Calculated properties

compound	space group	case	method	remark	isotropic hyperfine coupling constant of ⁶⁷Zn [MHz]	⁶⁷Zn dipolar hyperfine coupling T (A∥ = a_iso + 2T) [MHz]
ZnGaInO4	P2/m	Sn atom occupying a Ga lattice site complexed with a N atom occupying an O lattice site (Sn_Ga–N_O), Ga and Zn ordered in rows, charge +1, spin 1/2, on the O site with 2 Ga and 2 Zn at a mean 2.03 Å, about C1 symmetry, nucleus: Zn with 4 O at 1.93 to 2.04 Å, 2.52 Å from the atom with the most spin	PBEsol on HSE06 geometries	the isotropic part lacks core polarization	-14.2	3.67
ZnO	-	N atom occupying an O lattice site (N_O), charge 0, spin 1/2, about Cs symmetry, nucleus: Zn with 3 O at 1.96 to 1.98 Å and 1 N at 2.01 Å, 2.01 Å from the atom with the most spin	r2SCAN on HSE06 geometries	its structure isn't quite that of the measured centre; the isotropic part lacks core polarization	-10.5	6.53